Computed values

| Crystal | System | Theory | Remark | Result |
|---|---|---|---|---|
| amorphous InGaZnO$_4$ with a low mass density of 5.53 g cm⁻³ | Zn atom (bonded to 4 O at 1.90 to 2.05 Å), quenched sample no. 4, free of defects | HSE06 on r2SCAN geometries | such values missed their lab check; a learned potential made the glass | ⁶⁷Zn NQCC (C_Q) 23.4 MHz |
| amorphous Ga-Zn-O with Ga:Zn = 2:1 | Zn atom (neighbours O at 1.91, 1.93, 2.06 and 2.11 Å; nearest metal Zn at 2.74 Å; 3.86 Å from the defect) at an O vacancy (charge +2; the missing O was bonded to 1 Ga and 2 Zn; nearest metals Ga at 1.9 Å, Zn at 2.9 Å, Ga at 2.9 Å, Zn at 3.0 Å and Zn at 3.1 Å) | LAK on r2SCAN geometries | such values missed their lab check; a learned potential made the glass | ⁶⁷Zn NQCC (C_Q) -24.6 MHz; asymmetry η$_Q$ of the quadrupole coupling tensor 0.41 |
| amorphous In-Ga-Zn oxide (In:Ga:Zn = 2:1:3) | Zn atom (bonded to 4 O; 3.35 Å from the defect) at interstitial H (charge -1; as H on metal; nearest metals Zn at 1.6 Å, Zn at 1.7 Å, In at 2.9 Å, In at 3.1 Å and Zn at 3.3 Å) | LAK on r2SCAN geometries | such values missed their lab check; a learned potential made the glass; usually not the lowest form at this charge | ⁶⁷Zn NQCC (C_Q) 35.8 MHz |
| amorphous In-Zn oxide (In:Zn = 1:3) | Zn atom (bonded to 4 O at 1.96 to 2.00 Å), defect-free, quenched sample 4 | r2SCAN | such values missed their lab check; a learned potential made the glass | ⁶⁷Zn NQCC (C_Q) -12.8 MHz; asymmetry η$_Q$ of the quadrupole coupling tensor 0.62 |